Calculated properties

DFT-r2SCAN gives AlMn2Te4 (space group Pnma, orthorhombic) a mean atomic volume of 28.6 A^3/atom.
DFT-r2SCAN gives BiCaOBr2F (space group P4/nmm, tetragonal) an E_form of -2.27 eV atom⁻¹.
DFT-HSE06 predicts that chalcopyrite BeSiAs2 has a calculated minimum direct energy gap of 1.64 eV and a calculated band-gap energy (incl. SOC) of 1.54 eV.
r2SCAN+rVV10 predicts that the SnPbK2Br2Cl4 (001) surface (space group P1, triclinic) has a surface energy per unit area of 0.22 J m⁻².
r2SCAN+rVV10 gives the SnIn2MgN4 (110) surface (space group Pmn21, orthorhombic) a valence band maximum below the vacuum level of 5.23 eV.
DFT-r2SCAN predicts that Ti4Pb2C3 (space group R-3m) (remark: the magnetic order is undecided) has a maximum local moment m_max of 0.09 μB, a magnetisation μ_0M of 0.04 T, an abs(P(E_F)) of 5 % and an E(lowest non-FM order) − E(FM) of 3 meV per magnetic atom.
HSE06+D3 predicts that chalcopyrite lithium aluminum telluride has a mean atomic volume of 28.0 A^3/atom.
DFT-r2SCAN predicts that the Al2Ru (10-10) surface (space group P6222, hexagonal) has a surface energy per unit area of 2.17 J m⁻².
r2SCAN+rVV10 gives YB (space group R-3m, rhombohedral) a mean atomic volume of 17.1 A^3/atom.
RPA, on RPBE's structures predicts that the BeZnTe2 (11-20) surface (space group R3m, rhombohedral) (sites: 1) (remark: relaxed again to a volume 11% larger than its try's) has a CO adsorption energy E_ads calculated within the random-phase approximation (RPA) of -0.41 eV.
r2SCAN+U gives MgBaO2 (space group P3121, trigonal) an elastic shear modulus of 43 GPa and an E of 110 GPa.
a learned potential, on slabs that it relaxed and DFT didn't predicts that orthorhombic lanthanum scandate has a mean surface energy γ of the equilibrium morphology (slabs relaxed by ML force field, not by DFT) of 1.52 J m⁻², a surface area share of the dominant form in the equilibrium morphology (slabs relaxed by ML potential, not DFT) of 58 %, an equilibrium morphology flatness from MLFF-optimised slabs without DFT re-optimisation of 1.02, a Wulff shape elongation (MLIP-relaxed slabs, no DFT relaxation) of 1.02 and a sphericity Ψ of the Wulff construction from slabs optimized with a machine-learned interatomic potential and not with DFT of 0.93.